We ran hybrid DFT (HSE06) on MgGa2HfO6 (R3) and found that its theoretical band gap is 5.43 eV. When Sr2AgSb (R-3m) is calculated with DFT (PBEsol) (remark: doubtful: the gap is so narrow that the bands may be crossed or inverted), the theoretical band gap is 0.05 eV. We ran hybrid DFT (HSE06) on trigonal Ga2AlBSb4 (P3m1) ((0001) in-plane biaxial strain of +1%) and found that its theoretical band gap is 0.00 eV. When CaZn3SeTe3 (R3m) is calculated with hybrid DFT (HSE06), the theoretical band gap is 2.23 eV.